First-principles data

When Ag at the In position in bixbyite In$_{2}$O$_{3}$ (space group Ia$\bar{3}$, No. 206) (charge -1, spin 1/2, on the In site with 6 O at a mean 2.19 Å, about C2 symmetry, nucleus: Ag with 6 O at 2.12 to 2.52 Å, part of the defect and with the most spin) is calculated with HSE06 (remark: transition-metal guests' couplings missed their lab check; the orbital term is left out, and may be large), the smallest-magnitude principal value of the ¹⁰⁷Ag hyperfine tensor is 91.9 MHz, the intermediate-magnitude principal value of the ¹⁰⁷Ag hyperfine tensor is 93.2 MHz, the largest-magnitude principal value of A(¹⁰⁷Ag) is 196 MHz and the core-polarization contribution to the ¹⁰⁷Ag Fermi-contact hyperfine term is 21.1 MHz.
We ran HSE06 on r²SCAN geometries on an O atom (neighbours Ga at 1.85 Å (which has 4 O), Ga at 2.13 Å (5 O), In at 2.22 Å (4 O), In at 2.61 Å (4 O); 2.95 Å from the defect) at an O vacancy with one H 2.4 Å away (charge 0; as H on metal; the missing O was bonded to 2 In, 1 Ga and 1 Zn; the metals nearest to the vacant site are In at 2.0 Å, In at 2.1 Å, Ga at 2.2 Å, Zn at 2.5 Å and Zn at 3.6 Å) in amorphous phase of In-Ga-Zn-O with 1:3:2 cation stoichiometry (remark: a learned potential made the glass; this form is never the stable one in HSE06) and found that its atomic s spin population ρ$_{s}$ in the PAW sphere is 0.016 electrons and its p-orbital spin population in the atom's PAW sphere is 0.062 electrons.